DFT-r2SCAN predicts that ordered CaAuAs0.5P0.5 (P3m1, #156) ([0001]–[11-20] shear strain: +5.4%) (remark: doubtful) has a total energy per atom referenced to zero strain of 5.270 meV per atom and a shear stress component of 1.449 GPa.
PET-OMat-S (machine-learned potential) gives InBi (P4/nmm, #129) ([100]–[001] shear strain: +0.75%) a total energy per atom referenced to zero strain of 0.109 meV per atom and a shear stress component of 0.139 GPa.
DFT-r2SCAN predicts that NaSr2AcTe2Se2 (P2/m) (+1% uniaxial strain along [010]) has a total energy per atom referenced to zero strain of 0.633 meV per atom and a uniaxial normal stress (compression negative) of 0.599 GPa.
DFT-PBEsol gives SbAsN6 (R3, #146) (uniaxially strained by +0.5% along [11-20]) a total energy per atom referenced to zero strain of 0.071 meV per atom and a uniaxial normal stress (compression negative) of 0.388 GPa.